First-principles data

Calculations on P1 Sn1 Sr4 (space group No. 123) with r2SCAN yield a density of electronic states g(E) within roughly 0.2 eV on either side of the Fermi level of 0.410 states/eV per atom, a direction-averaged Drude plasma frequency of 2.226 eV, a Drude ħω_p (ab-plane component) of 2.028 eV, a ħω_p,c of 2.577 eV, a mean ρ_0 × λ over crystal directions of 41.09 10⁻¹⁶ Ω m² and an in-plane ρ_0 × λ (⊥ c) of 47.03 10⁻¹⁶ Ω m².

Calculations on O4 Pb1 Sr3 (space group No. 38) with GW (G₀W₀@PBE) yield a computed E_gap of 2.7 eV.

With PET-OMat-S (machine-learned potential), we obtain for Hf1 Mg1 Pd2 (space group No. 225) an average volume per atom of 17 Å³/atom.

Calculations on InPOTeSe2 (space group P1) with SevenNet-l3i5 (machine-learned potential) yield a ΔH_f of -0.6 eV atom⁻¹.

Calculations on Ir1 O6 Pb1 Ru1 (space group No. 149) (8 GPa) with optB88-vdW yield an average volume per atom of 13 Å³/atom.

With HSE06, we obtain for MgK2ZnH5F (space group I4mm) an average volume per atom of 13 Å³/atom.

With r2SCAN, we obtain for Nb1 Ru2 Zn1 (space group No. 225) (10 GPa) a density of electronic states g(E) within roughly 0.2 eV on either side of the Fermi level of 0.782 states/eV per atom and a ⟨v_F⟩ of 3.811 10⁵ m/s.

Calculations on Ag1 Ir1 Zn2 (space group No. 119) (cell parameters taken from MgIrZn2) with HSE06 yield a computed E_gap of 0.0 eV.

With BEEF-vdW, we obtain for Al4 S1 Se3 (space group No. 8) (remark: doubtful) a direction-averaged hole mass m_h (harmonic mean) of 0.784 mₑ.

With PBEsol, we obtain for Al1 As1 In3 Sb3 (space group No. 160) a G_VRH of 23.17 GPa, a Young's modulus (Voigt–Reuss–Hill average) of 59.84 GPa, a C11 of 82.50 GPa, a C12 of 32.63 GPa, a C13 of 27.48 GPa and a C33 of 89.55 GPa.

With PBEsol, we obtain for Lu1 Na1 Po1 Te1 (space group No. 166) an a of 4.341 Å, a unit cell dimension c of 45.38 Å, a D_calc of 7.191 g/cm^3 and a mean distance to the closest neighbouring atom of 3.087 Å.

Calculations on Al2 Cu3 Mo1 (space group No. 123) with WC (remark: doubtful: it includes the strain energy of another functional's geometry) yield a ΔH_f of -0.1 eV atom⁻¹.

Calculations on In2GaAs2Sb (space group P3m1) (+1.6% uniaxial strain along [0001], other dimensions held) with r2SCAN yield a mean distance to the closest neighbouring atom of 2.608 Å, a minimum distance from Ga to its nearest neighbors of 2.482 Å and a first-shell Ga bond distance (max.) of 2.602 Å.

With r2SCAN-L, we obtain for Cd8 Cu3 Pt1 (space group No. 221) a density of electronic states g(E) within roughly 0.4 eV on either side of the Fermi level of 0.408 states/eV per atom and a ΔH_mix relative to PtCd2 (Fm-3m) and CuCd2 (Fm-3m) of 9.410 meV/atom.

With PBEsol, we obtain for N2 Nb1 Ta1 (space group No. 25) a computed E_gap of 0.0 eV.

Calculations on In2STe2 (space group I41md) with r2SCAN yield a ΔH_f of -0.5 eV atom⁻¹.

With PBEsol, we obtain for Ga2 Ta1 Zr3 (space group No. 42) (remark: without LO-TO splitting) a maximum zone-center phonon frequency (no LO-TO splitting) of 259 cm^-1.

Calculations on PtRh2Zn (space group Cmmm) with PBEsol+DMFT yield a long-time d-shell moment in the paramagnet (maximum over sites) of 0.100 Bohr magnetons, an instantaneous d-shell moment (maximum over sites) of 1.210 Bohr magnetons and a quasiparticle mass renormalisation of 1.163.

With GW (G₀W₀@PBE), we obtain for half-Heusler TiPtGe ((110) plane strained biaxially by +3%) a computed E_gap of 0.9 eV.

With PBEsol, we obtain for Br8 Ca1 Sr3 (space group No. 139) a lowest optical-branch frequency at the BZ center (negative for an imaginary mode) of 14.42 cm^-1.

Calculations on Ca1 Ga1 Ir1 La1 (space group No. 38) with HSE06 yield a ΔH_f of -0.6 eV atom⁻¹.

Calculations on Ag1 Ba2 F8 La1 (space group No. 139) with r2SCAN yield an average volume per atom of 18 Å³/atom.

With PBEsol, we obtain for Ba2VO4 (space group I4/mmm) (+2% biaxial strain in the (100) plane) (remark: without LO-TO splitting) a maximum zone-center phonon frequency (no LO-TO splitting) of 489 cm^-1.

Calculations on Cu1 Hf1 Ni1 Pt1 (space group No. 47) with r2SCAN yield a density of electronic states g(E) within roughly 0.2 eV on either side of the Fermi level of 0.707 states/eV per atom, a ⟨v_F⟩ of 3.203 10⁵ m/s, a direction-averaged Drude plasma frequency of 4.289 eV and a mean ρ_0 × λ over crystal directions of 11.71 10⁻¹⁶ Ω m².

Calculations on Cu1 Lu1 Sn1 (space group No. 186) with HSE06 yield a ΔH_f of -0.6 eV atom⁻¹.

Calculations on La1 O2 Y1 (space group No. 166) (4.5 GPa) with GAM yield an average volume per atom of 20 Å³/atom.

Calculations on Co1 Ti1 W2 (space group No. 44) with r2SCAN yield a total magnetic moment per atom of 0.4 μB per atom.

With PBEsol, we obtain for Be5 Hg3 S5 Se3 (space group No. 156) a ΔH_f of -0.6 eV atom⁻¹.

Calculations on C3 Hf1 Nb1 V1 (space group No. 164) with LDA (remark: doubtful: it includes the strain energy of another functional's geometry) yield a ΔH_f of -0.7 eV atom⁻¹.

With SevenNet-l3i5 (machine-learned potential), we obtain for Ba2 Nb1 O6 Tl1 (space group No. 225) a lowest optical-branch frequency at the BZ center (negative for an imaginary mode) of -96.38 cm^-1.

Calculations on O1 Se4 Zn5 (space group No. 119) with r2SCAN+D3(BJ) yield an average volume per atom of 20 Å³/atom.

Calculations on C54 TiGe2 (space group Fddd) with PBEsol yield a total EPC strength λ of 0.266 and an electron mean free path λ (300 K) of 11.72 nm.